DFT results

clean AlN(11-20), reaction Mg (adatom) + Al (top layer) → Mg (top layer) + Al (adatom) (incorporation of an adatom), 1.07 nm² cell by r2SCAN+rVV10 → mean length of the Mg atom's bonds to the host (as an adatom) 2.81 Å, mean length of the Mg atom's bonds to the host (in the top layer) 2.03 Å